## Sn2PtS3Se3 (Cm), at 2 GPa
rVV10 results
calculated smallest valence-to-conduction band gap at the same k-point: 0.750 eV

## MoSi2-type AlAu2, +1% (001) biaxial strain, out-of-plane dimension fixed
DFT (r2SCAN) results
average nearest-neighbor distance: 2.755 angstrom
shortest center-to-vertex distance in the Al coordination polyhedron: 2.757 angstrom
distance from Al to its farthest first-shell neighbor: 3.378 angstrom

## rutile SnO2 (P42/mnm), -3.6% biaxial strain in the (100) plane
DFT-LDA results
lowest ω_opt(Γ) (< 0 if imaginary): 131.2 cm⁻¹

## NbBTe (R-3m)
r2SCAN+D3(BJ)-ATM results
mean atomic volume: 17.0 A^3/atom

## P3PdZr2 (P-4m2, no. 115)
DFT (r2SCAN) results
remark: without LO-TO splitting
highest phonon wavenumber at q = 0 (without LO–TO splitting): 319 cm⁻¹

## C3Hf2Nb (P-3m1, no. 164)
hybrid DFT (HSE06) results
ΔEf: -0.95 eV per atom

## AuInNiSn (P3m1, no. 156)
hybrid DFT (HSE06) results
DOS within ~0.2 eV of EF: 0.392 states/eV per atom
average band velocity magnitude at EF: 9.812 10⁵ m/s
shear modulus (VRH average): 32.49 GPa
VRH-averaged elastic modulus E: 88.05 GPa
elastic stiffness constant C11: 129.2 GPa
elastic stiffness constant C12: 85.70 GPa

## BiF6Na (R-3, no. 148)
GLLB-SC results
remark: doubtful
harmonic average of the effective mass of holes over crystal directions: 3.318 m₀

## Al7As3InN5 (Pm, no. 6)
HSEsol results
remark: doubtful: the gap is so narrow that the bands may be inverted
electron band mass: 0.25 m₀

## Ba2Sc2Ag2SeS5 (Cm)
DD-RSH-CAM results
calculated smallest valence-to-conduction band gap at the same k-point: 2.017 eV

## Mg3SnO (Pm-3m)
hybrid DFT (HSE06) results
remark: without LO-TO splitting
highest phonon wavenumber at q = 0 (without LO–TO splitting): 312 cm⁻¹

## ScSi2Y (Amm2, no. 38), at the lattice parameters of YScGe2
SevenNet-0 (machine-learned potential) results
remark: without LO-TO splitting
highest phonon wavenumber at q = 0 (without LO–TO splitting): 308 cm⁻¹